Calculated properties

We ran r2SCAN with spin–orbit coupling on LuSAt [No. 59] and found that its hole-band spin splitting is 0.00 meV, its VB spin-splitting coefficient α is 0.00 eV Å, its conduction band spin-splitting energy is 0.00 meV and its conduction-band spin-splitting coefficient α is 0.00 eV Å.
When HfBa4N4 [No. 2] is calculated with r2SCAN with spin–orbit coupling, the hole-band spin splitting is 0.00 meV, the VB spin-splitting coefficient α is 0.00 eV Å, the conduction band spin-splitting energy is 0.00 meV and the conduction-band spin-splitting coefficient α is 0.00 eV Å.
We ran r2SCAN with spin–orbit coupling on BiAg2RbBr6 [No. 146] and found that its hole-band spin splitting is 0.00 meV, its VB spin-splitting coefficient α is 0.07 eV Å, its conduction band spin-splitting energy is 39 meV and its conduction-band spin-splitting coefficient α is 0.26 eV Å.
We ran r2SCAN with spin–orbit coupling on CuCaSbSe3 [No. 11] and found that its hole-band spin splitting is 0.00 meV, its VB spin-splitting coefficient α is 0.00 eV Å, its conduction band spin-splitting energy is 0.00 meV and its conduction-band spin-splitting coefficient α is 0.00 eV Å.
We ran r2SCAN with spin–orbit coupling on RbMgAsO4·6H2O [No. 31] and found that its hole-band spin splitting is 2 meV and its conduction band spin-splitting energy is 0.00 meV.
When Ca6AsP2Cl3 [No. 12] is calculated with r2SCAN with spin–orbit coupling, the hole-band spin splitting is 0.00 meV, the VB spin-splitting coefficient α is 0.00 eV Å, the conduction band spin-splitting energy is 0.00 meV and the conduction-band spin-splitting coefficient α is 0.00 eV Å.
We ran r2SCAN with spin–orbit coupling on YGaSe2 [R-3m] and found that its hole-band spin splitting is 0.00 meV, its VB spin-splitting coefficient α is 0.00 eV Å, its conduction band spin-splitting energy is 0.00 meV and its conduction-band spin-splitting coefficient α is 0.00 eV Å.
When KScSiS4 [P21] is calculated with r2SCAN with spin–orbit coupling, the hole-band spin splitting is 5 meV and the conduction band spin-splitting energy is 0.00 meV.
When ordered K0.2Na0.8Cl [No. 166] is calculated with r2SCAN with spin–orbit coupling, the hole-band spin splitting is 0.00 meV, the VB spin-splitting coefficient α is 0.00 eV Å, the conduction band spin-splitting energy is 0.00 meV and the conduction-band spin-splitting coefficient α is 0.00 eV Å.
We ran r2SCAN with spin–orbit coupling on C2H9N4O4PS [No. 2] and found that its hole-band spin splitting is 0.00 meV, its VB spin-splitting coefficient α is 0.00 eV Å, its conduction band spin-splitting energy is 0.00 meV and its conduction-band spin-splitting coefficient α is 0.00 eV Å.
When FeWGe [No. 216] is calculated with r2SCAN with spin–orbit coupling, the hole-band spin splitting is 12 meV, the VB spin-splitting coefficient α is 0.22 eV Å, the conduction band spin-splitting energy is 0.00 meV and the conduction-band spin-splitting coefficient α is 0.17 eV Å.
We ran r2SCAN with spin–orbit coupling on Hg3AsSe4Br [No. 186] and found that its hole-band spin splitting is 67 meV and its conduction band spin-splitting energy is 0.00 meV.
We ran r2SCAN with spin–orbit coupling on K2NaVS4 [Pmn21] and found that its hole-band spin splitting is 0.00 meV and its conduction band spin-splitting energy is 0.00 meV.
We ran r2SCAN with spin–orbit coupling on 4H-SiC and found that its hole-band spin splitting is 0.00 meV and its conduction band spin-splitting energy is 0.00 meV.
When SrCaCdF6 [P-31c] is calculated with r2SCAN with spin–orbit coupling, the hole-band spin splitting is 0.00 meV, the VB spin-splitting coefficient α is 0.00 eV Å, the conduction band spin-splitting energy is 0.00 meV and the conduction-band spin-splitting coefficient α is 0.00 eV Å.
We ran r2SCAN with spin–orbit coupling on C10H16N10OS2 [No. 2] and found that its hole-band spin splitting is 0.00 meV, its VB spin-splitting coefficient α is 0.00 eV Å, its conduction band spin-splitting energy is 0.00 meV and its conduction-band spin-splitting coefficient α is 0.00 eV Å.
When Rb6AlSb3 [P21/m] is calculated with r2SCAN with spin–orbit coupling, the hole-band spin splitting is 0.00 meV, the VB spin-splitting coefficient α is 0.00 eV Å, the conduction band spin-splitting energy is 0.00 meV and the conduction-band spin-splitting coefficient α is 0.00 eV Å.
When WKRbS4 [No. 11] is calculated with r2SCAN with spin–orbit coupling, the hole-band spin splitting is 0.00 meV, the VB spin-splitting coefficient α is 0.00 eV Å, the conduction band spin-splitting energy is 0.00 meV and the conduction-band spin-splitting coefficient α is 0.00 eV Å.
When olshanskyite (Ca2[B3O3(OH)6](OH)·3H2O) is calculated with r2SCAN with spin–orbit coupling, the hole-band spin splitting is 0.00 meV, the VB spin-splitting coefficient α is 0.00 eV Å, the conduction band spin-splitting energy is 0.00 meV and the conduction-band spin-splitting coefficient α is 0.00 eV Å.
When spurrite (Ca5Si2O11C) is calculated with r2SCAN with spin–orbit coupling, the hole-band spin splitting is 0.00 meV, the VB spin-splitting coefficient α is 0.00 eV Å, the conduction band spin-splitting energy is 0.00 meV and the conduction-band spin-splitting coefficient α is 0.00 eV Å.
When InMgBiBr6 [No. 163] is calculated with r2SCAN with spin–orbit coupling, the hole-band spin splitting is 0.00 meV, the VB spin-splitting coefficient α is 0.00 eV Å, the conduction band spin-splitting energy is 0.00 meV and the conduction-band spin-splitting coefficient α is 0.00 eV Å.
When C20H12Cd3N14S6 [No. 2] is calculated with r2SCAN with spin–orbit coupling, the hole-band spin splitting is 0.00 meV, the VB spin-splitting coefficient α is 0.00 eV Å, the conduction band spin-splitting energy is 0.00 meV and the conduction-band spin-splitting coefficient α is 0.00 eV Å.
When Li2B2O8H4 [No. 14] is calculated with r2SCAN with spin–orbit coupling, the hole-band spin splitting is 0.00 meV, the VB spin-splitting coefficient α is 0.00 eV Å, the conduction band spin-splitting energy is 0.00 meV and the conduction-band spin-splitting coefficient α is 0.00 eV Å.
We ran r2SCAN with spin–orbit coupling on C9H13F6N2O2PRu [No. 1] and found that its hole-band spin splitting is 6 meV and its conduction band spin-splitting energy is 2 meV.